{"formula": "hydroxylated β-Ga2O3(010), with 5.8 terminal OH and 5.8 bridging OH per nm²", "case": "surface O atom (bonded to H, and to O of the adsorbate; 0.2 Å above the adsorbate-free surface's top heavy atom) beside reacted atomic O (turned into HO2 (with OH from the slab, on Ga)), coverage 0.73 per nm²", "xc": "r2SCAN ΔSCF on r2SCAN+rVV10 geometries", "remark": "its lab check passed, but had no case like this; other products may be lower", "initial-state term of ΔE_B(O 1s) relative to the substrate line [eV]": 1.96}
{"formula": "bare Si0.5Ge0.5(100), with buckled dimers (p(2×2))", "case": "O atom (in C5MoO5; bonded to C; one of 5 alike) of reacted Mo(CO)6 (split into C5MoO5 (on Ge and Si) and CO (on Si)), coverage 0.82 per nm²", "xc": "r2SCAN ΔSCF on r2SCAN+rVV10 geometries", "remark": "not checked against measurements; one random arrangement of the alloy; other products may be lower", "initial-state part of the O 1s shift (relative to O bonded to C in gaseous hexacarbonylmolybdenum) [eV]": -0.07}
{"formula": "SiO2 layer on the 4H-SiC(11-20) surface", "case": "O atom (bonded to 2 Si at 1.63 Å with an angle of 131°; 2.2 Å from the defect's centre; 0.8 Å into the 4H-SiC from the interface) at a Si vacancy (charge -1; spin moment 1 μB; 2.2 Å into the 4H-SiC from the interface) in a stack", "xc": "PBEsol ΔSCF on HSE06 geometries", "remark": "atoms' shifts narrowly missed their lab check; one small model of the interface; includes a wider rearrangement of the stack; atoms move off their sites", "O 1s ΔBE, initial-state part (with defect minus without, same atom) [eV]": -0.61, "ΔE_B^final(O 1s), screening term only, vs. the same atom without the defect [eV]": -0.09}
{"formula": "α-cristobalite SiO2(101) with 4.9 single silanols per nm²", "case": "surface O atom (bonded to Si, and to Sb of the adsorbate; 0.4 Å below the adsorbate-free surface's top heavy atom) beside the adsorbed product of the step O-SbBr2* + H2O → O-SbBr(OH)* + HBr (earlier: SbBr3 binds at O-H and loses Br as HBr), coverage 0.61 per nm²", "xc": "r2SCAN ΔSCF on r2SCAN+rVV10 geometries", "remark": "its lab check passed, but had no case like this; the product may have lower forms", "initial-state term of ΔE_B(O 1s) relative to the substrate line [eV]": 0.13}
{"formula": "OH-terminated m-HfO2(-111) (terminal OH: 2.3 nm⁻², bridging OH: 2.3 nm⁻²)", "case": "O atom (in C4FeO4; bonded to C; one of 2 alike) of the adsorbed product of the step Fe(CO)5 → Fe(CO)4* + CO, coverage 0.76 per nm²", "xc": "r2SCAN ΔSCF on r2SCAN+rVV10 geometries", "remark": "not checked against measurements; the product may have lower forms", "initial-state contribution to the O 1s core-level shift relative to O bonded to C in gaseous Fe(CO)5, a mean over 5 such atoms [eV]": -0.40}
{"formula": "amorphous Al2O3 film on bixbyite-phase In2O3(001)", "case": "O atom (bonded to 1 W at 1.77 Å and 1 In at 2.19 Å with an angle of 147°; bonded to the added W; 0.6 Å into the bixbyite In2O3 from the interface) at W on In's site with added H (charge +3; spin moment 1 μB; at the interface) in a stack", "xc": "PBEsol ΔSCF on HSE06 geometries", "remark": "atoms' shifts narrowly missed their lab check; one small model of the interface; includes a wider rearrangement of the stack", "initial-state part of the O 1s shift (relative to the mean line inside the bixbyite In2O3 without the defect) [eV]": 1.92, "final-state (screening) part of the O 1s shift (relative to the mean line inside the bixbyite In2O3 without the defect) [eV]": -0.02}
{"formula": "hydroxylated h-La2O3(0001) with 10.0 OH nm⁻²", "case": "surface O atom (bonded to H and La, and to Al of the adsorbate; donating an H bond to O; 0.4 Å above the adsorbate-free surface's top heavy atom) beside the adsorbed product of the step O-H* + O-AlEt2* → (O)2AlEt* + C2H6 (earlier: AlEt3 monomer binds at O-H and loses Et as C2H6), coverage 0.83 per nm²", "xc": "r2SCAN ΔSCF on r2SCAN+rVV10 geometries", "remark": "its lab check passed, but had no case like this; one of several forms of this termination; the surface is metastable, as it has a lower form; the substrate's O line converged slowly; the product may have lower forms", "initial-state term of ΔE_B(O 1s) relative to the substrate line [eV]": 1.04}
{"formula": "HfO2 on (001) silicon", "case": "O atom (bonded to 2 Si at 1.66 to 1.67 Å with an angle of 142°; 1.7 Å from the defect's centre; 0.1 Å into the amorphous HfO2 from the interface) at a Si dangling bond (backed by two Si and one O) (charge 0; spin moment 1 μB; 0.5 Å into the Si from the interface) in a stack", "xc": "PBEsol ΔSCF on HSE06 geometries", "remark": "atoms' shifts narrowly missed their lab check; one small model of the interface", "O 1s core-level shift in the initial-state approximation, relative to the average for atoms inside the amorphous HfO2 in the absence of the defect [eV]": 0.87, "total minus initial-state O 1s BE shift, both measured from the mean line inside the amorphous HfO2 with the defect absent [eV]": -0.07}
{"formula": "Si4O5N2 on (001) silicon", "case": "O atom (bonded to 3 Si at 1.73 to 1.84 Å; 4.6 Å from the defect's centre; 0.7 Å into the amorphous Si4O5N2 from the interface) at an O vacancy (charge +1; spin moment 1 μB; 4.7 Å into the amorphous Si4O5N2 from the interface) in a stack", "xc": "PBEsol ΔSCF on HSE06 geometries", "remark": "atoms' shifts narrowly missed their lab check; one small model of the interface; atoms move off their sites; a bond of the stack has broken", "O 1s ΔBE, initial-state part (with defect minus without, same atom) [eV]": 2.28, "ΔE_B^final(O 1s), screening term only, vs. the same atom without the defect [eV]": -0.23}
{"formula": "hydroxylated α-Al2O3(0001) (15.3 bridging OH/nm²)", "case": "O atom (in Cl2OV; bonded to V; accepting an H bond from O) of the adsorbed product of the step O-H* + VOCl3 → O-VOCl2* + HCl, coverage 0.73 per nm²", "xc": "r2SCAN ΔSCF on r2SCAN+rVV10 geometries", "remark": "not checked against measurements; the product may have lower forms", "initial-state contribution to the O 1s core-level shift relative to O bonded to V in gas-phase VOCl3 [eV]": -2.27}